[r2SCAN] monoclinic zirconia (P21/c), Pt_Zr center, spin-polarized, total moment 0 μB at charge state -2 and 1 μB at charge state -3 (remark: one charge is never the lowest (negative U); one charge would lose its carrier to a band; the host also self-traps holes; such values missed their lab check): emission width at 0 K (hole capture at charge -3) = 0.62 eV
[HISS] 4H-SiC (P63mc), S on C's site next to interstitial N, on the hexagonal site of C, net spin 1 μB at charge 0 and 0 μB at charge -1, in a metastable form at charge -1 (remark: one charge is never the lowest (negative U); such values missed their lab check): emission width at 0 K (hole capture at charge -1) = 0.51 eV
[HSE06] α-quartz silica, nearest-neighbor C_O–F_O pair, spin-polarized, total moment 0 μB at charge state +3 and 1 μB at charge state +2 (remark: one charge is never the lowest (negative U); the pair isn't bound at some charges; an unsure charge correction; such values missed their lab check): emission width at 0 K (electron capture at charge +3) = 0.77 eV
[HISS] baddeleyite-type hafnium oxide, nearest-neighbor N_O–N_O pair, O sites with 3 Hf ligands, mean bond length 2.08 Å, and 3 Hf ligands, mean bond length 2.08 Å, net spin moment 0 μB when the charge is 0 and 1 μB when it is -1, metastable geometry at charge -1 (remark: it has rearranged away from the named sites; one charge is never the lowest (negative U); the host also self-traps holes; such values missed their lab check): emission width at 0 K (hole capture at charge -1) = 0.53 eV
[HISS] α-alumina, As_O center, N↑ − N↓ equivalent to 0 μB at q = +3 and 1 μB at q = +2, higher-lying local minimum at q = +2 (remark: it has rearranged away from the named sites; one charge is never the lowest (negative U); such values missed their lab check): emission width at 0 K (electron capture at charge +3) = 0.69 eV, emission width at 0 K (hole capture at charge +2) = 0.72 eV
[HSE06] silicon-I, nearest-neighbor Au_Si–Sn_Si pair, spin-polarized, total moment 2 μB at charge state +1 and 1 μB at charge state 0 (remark: the spin is unsure; such values missed their lab check): emission width at 0 K (electron capture at charge +1) = 0.11 eV, emission width at 0 K (hole capture at charge 0) = 0.11 eV
[HISS] antiferrodistortive strontium titanate, Co_Ti center, N↑ − N↓ equivalent to 1 μB at q = 0 and 2 μB at q = -1, higher-lying local minimum at q = -1 (remark: the spin is unsure; a lower electronic state was found; depends on the cell's size; may include a distortion of the host itself; such values missed their lab check): emission width at 0 K (electron capture at charge 0) = 0.65 eV
[r2SCAN] HfZrO4 (HZO) (Pc), nearest-neighbor C_O–H_i pair, on the O sublattice with 2 Hf and 2 Zr neighbours, average bond length 2.19 Å, total magnetization 1 μB for q = -2 and 0 μB for q = -3, in a metastable structure at q = -2 (remark: one charge is never the lowest (negative U); such values missed their lab check): emission width at 0 K (electron capture at charge -2) = 0.49 eV